Simulation summary

When a 2D form of Sn3Te2S4 is calculated with PBEsol+D3(BJ), the formation energy is -0.28 eV per atom.
We ran r²SCAN on CeRuAsO (P4/nmm) and found that its formation energy is -2.05 eV per atom.
We ran DFT-LDA on CaPt2Ga2 (I4/mmm) (remark: doubtful: it includes the strain energy of another functional's geometry) and found that its formation energy is -0.83 eV per atom.
When Ni3Cu5In4 (P-3m1) is calculated with HSE (remark: doubtful: it includes the strain energy of another functional's geometry), the formation energy is -0.06 eV per atom.
We ran GGA-PBEsol on Ba3AlO (Pm-3m) and found that its formation energy is -1.11 eV per atom.
When Cu2HgGeS3Te (Cm) is calculated with BEEF-vdW (remark: doubtful: it includes the strain energy of another functional's geometry), the formation energy is -0.22 eV per atom.
We ran GGA-PBEsol on Ga2GeSe (I-42d) and found that its formation energy is -0.27 eV per atom.
When Sr2PdAuZn2 (Pmc21) is calculated with SOGGA, the formation energy is -0.48 eV per atom.
We ran GGA-PBEsol on SrI2 (Pbca) and found that its formation energy is -1.91 eV per atom. Measurements on it find a formation enthalpy of -563.1 kJ/mol, or -1.945 eV/atom (298 K).
When La4YIn5 (P4/mmm) is calculated with GGA-PBEsol, the formation energy is -0.54 eV per atom.
When Mg4Al3GaTe4Se6 (Cm) is calculated with PET-OMAD-S+D3(BJ) (machine-learned potential), the formation energy is -0.71 eV per atom.
When SnTeO5 (C2/c) is calculated with HSE, the formation energy is -1.04 eV per atom.
When La5PAs4 (Immm) is calculated with DFT-LDA (remark: doubtful: it includes the strain energy of another functional's geometry), the formation energy is -1.57 eV per atom.
When Be2ZnCdSi4P8 (C2) is calculated with GGA-PBEsol, the formation energy is -0.22 eV per atom.
When Zr3Ir2RhGa3 (P-62m) is calculated with r²SCAN, the formation energy is -0.95 eV per atom.
We ran revTPSS on Pb4SnS3Se2 (Imm2) (remark: doubtful: it includes the strain energy of another functional's geometry) and found that its formation energy is -0.54 eV per atom.